Relaxed structures from a DFT study of the aqueous cleavage of the Si-F bond of Si(OSiH3)3-F (a cluster model of fluorinated SiO2) by water (helped by H3PO4); 3 further explicit waters

They can include metastable forms and fragments. Learned potentials proposed many of the starting structures.

An intermediate (1 F, 20 H, 11 O, 1 P and 4 Si atoms, singlet), relaxed in B3LYP-D4 in a continuum of water:
37
pbc="F F F"
Si -1.258 4.027 -1.4
O -0.653 2.501 -1.269
Si -0.709 1.271 -0.154
O 0.368 0.318 -1.225
Si 1.118 0.838 -2.608
O -1.898 0.098 -0.217
Si -2.688 -0.83 -1.326
F -1.677 2.228 0.893
O 4.131 -3.303 -0.792
O 0.091 -2.74 1.864
P 1.173 -2.266 0.874
O 0.584 -2.041 -0.536
O 1.866 -0.961 1.348
O 2.205 -3.412 0.864
O -1.761 -1.137 2.362
O -0.558 1.008 3.654
O 0.42 1.069 1.085
H -0.796 4.558 -2.704
H -2.741 4.019 -1.377
H -0.752 4.901 -0.314
H 0.156 1.154 -3.689
H 1.998 2.003 -2.358
H 1.958 -0.304 -3.05
H -1.859 -1.063 -2.531
H -3.014 -2.122 -0.68
H -3.944 -0.151 -1.729
H 2.98 -3.349 0.184
H 4.627 -2.472 -0.702
H -0.698 -2.063 2.084
H 0.101 0.798 4.336
H 1.303 -0.083 1.228
H -1.955 -0.705 1.503
H -1.39 -0.413 2.922
H 3.808 -3.302 -1.708
H -1.125 1.69 4.049
H 0.506 -1.028 -0.872
H 0.085 1.264 1.991
